DFT results

At the r2SCAN level, interstitial Cr in beta-Si3N4 (P63/m) (in the lowest form on its migration path) (remark: the supercell may bias an open shell's anisotropy; not checked against measurements) shows an algebraically smallest eigenvalue of P_ij, the elastic dipole tensor, in the +2 charge state with E_F at the valence-band edge (positive if the crystal expands) of 0.3 eV, an intermediate principal double-force moment of the defect (elastic dipole, positive = expansive), charge +2, Fermi level at the top of the valence band of 1.2 eV and a maximum principal elastic dipole, charge +2, E_F − E_VBM = 0 (positive for expansion) of 9.8 eV.
According to HSE06, near-interface V_O, SiO2 on Si-strained Si0.75Ge0.25(001) (within a-SiO2, 2.1 Å beyond interface 2, first shell of 2 Si) (remark: one site in one model; one charge is only metastable; this method missed its lab check) has a +2/0 trap level above the valence band edge of amorphous SiO2 of 2.79 eV, a trap depth below the conduction band of amorphous SiO2, +2/0 transition of 4.69 eV, a thermodynamic charge transition level ε(+1/0) referenced to the Si0.75Ge0.25 valence band maximum of -2.28 eV, a (+1/0) charge transition level below the CBM of Si0.75Ge0.25 of 3.19 eV, a +1/0 trap level above the valence band edge of amorphous SiO2 of 1.98 eV and a trap depth below the conduction band of amorphous SiO2, +1/0 transition of 5.49 eV.
At the transition-state theory on r2SCAN+rVV10 level, the etch step H(g) → H (on its neighbour Ge), with none of the surface's bonds parted (the first reaction of H• near the Ge-Ge back bond of (*Ge)3GeCl) on Ge(111) whose top-layer Ge atoms each carry one Cl (cell area 1.25 nm²) (remark: this method missed its lab check on barriers; a lower path may exist; another bond may react more easily; semilocal DFT tends to lower or remove radicals' barriers; the saddle may be that of another motion) shows a log10 of the reaction rate per free site (s⁻¹) from the gas at 1 Torr and 25 °C of 4.0, a log10 of the reaction rate per free site (s⁻¹) from the gas at 1 Torr and 250 °C of 4.5 and a log10 of the reaction rate per free site (s⁻¹) from the gas at 1 Torr and 600 °C of 4.8.
According to HSE06 on r2SCAN geometries, a Ga atom (bonded to 4 O; 3.09 Å from the defect) at an O vacancy holding one H (charge +1; as H on metal; the missing O was bonded to 3 In and 1 Zn; nearest metals Zn at 2.0 Å, In at 2.0 Å, In at 2.7 Å, In at 3.1 Å and Ga at 3.3 Å) in amorphous phase of InGaZnO4 (3 K/ps quench) (remark: such values missed their lab check; a learned potential made the glass) has a ⁷¹Ga NMR quadrupolar coupling parameter C_Q of 7.8 MHz.
According to harmonic transition-state theory on optB88-vdW//rev-vdW-DF2, the reaction Al(CH3)3* → Al(CH3)2* + CH3* on Al/Ni-terminated NiAl(110) precovered with 22.4 Ni per nm² (0.94 nm² cell) (remark: the same calculation in rev-vdW-DF2 missed its lab check on clean surfaces' barriers; the surface itself rearranges; the program warned about an electronic state; the layer rearranges into a higher form than its reference, and a lower one may exist; an adsorbed state may be short-lived; may be too fast, as any rise to the separated fragments isn't counted) has a log10 k_fwd (s⁻¹) at 200 °C of 10.1, a log10 k_fwd (s⁻¹) at 300 °C of 10.6 and a log10 k_fwd (s⁻¹) at 400 °C of 10.9.
At the r2SCAN+rVV10 level, the reaction (O)2AlEt* + H2O → (O)2Al(OH)* + C2H6 (co-reactant's ligand exchange; following O-H* + AlEt3 → O-AlEt2* + C2H6 and then O-H* + O-AlEt2* → (O)2AlEt* + C2H6; the grafted Al is bonded to one Al, two O and one OH of the surface) on hydroxylated α-Al2O3(0001) with 15.3 bridging OH/nm² (surface supercell of 1.37 nm²) shows a r(Al-O), bond formed, in the product geometry of 1.70 angstrom and a r(H-O), bond formed, in the product geometry of 0.97 angstrom.
According to r2SCAN molecular dynamics, one impact of a neutral 35 eV Ar atom on fluorinated m-HfO2(-111) (18.3 F/nm²) (incidence along the surface normal, impact parameter 1.14 Å with respect to F at height 1.0 Å and 1.30 Å with respect to Hf at depth 0.5 Å, surface temperature 0 K, depth counted downward from the top host atom) (remark: one trajectory, not a mean) has a total kinetic energy of the slab atoms after 1 fs of 0.00 eV, a total kinetic energy of the slab atoms after 6 fs of 0.00 eV, a total kinetic energy of the slab atoms after 11 fs of 0.03 eV, a total kinetic energy of the slab atoms after 16.3 fs of 1.10 eV, a total kinetic energy of the slab atoms after 18.5 fs of 2.98 eV and a total kinetic energy of the slab atoms after 22.2 fs of 6.84 eV.
According to optB88-vdW//r2SCAN+rVV10, the reaction RuO4 → RuO4* (between the inhibitors) at a full inhibitor layer of benzenethiol (bound by PhSH → C6H5S* + ½ H2; 5.4 per nm²), less one molecule per cell, on clean copper (111) surface (supercell area of 1.48 nm²) (remark: not checked against measurements; the adsorbed precursor is ionized, so this holds only at about one per cell; the inhibitors move aside, over an unknown barrier; the top may be a constrained point on the way into the layer) has an activation energy E_a referenced to the adsorbed state of 0.87 eV.